Simulation summary

SCAN gives NaFeO6Br (P312, No. 149) (remark: doubtful) a mean electron mass of 3.73 m_e.
PET-OMat-S (machine-learned potential) predicts that Co2AuCu (P4/mmm, No. 123) has a lowest optical phonon at the zone centre (negative if imaginary) of 104.5 cm⁻¹.
r2SCAN meta-GGA predicts that ordered Mg0.75Hg0.25O (C2/m, No. 12) has a density of 6.563 g/cm³, a mean distance to the nearest neighbour of 2.106 Å, a lattice constant a of 10.37 Å, a lattice constant b of 3.089 Å, a lattice constant c of 5.433 Å and a β of the conventional cell of 101.1 °.
HSEsol+SOC predicts that HfRh2Zn (P4/mmm, No. 123) has a volume of 14.6 Å³/atom.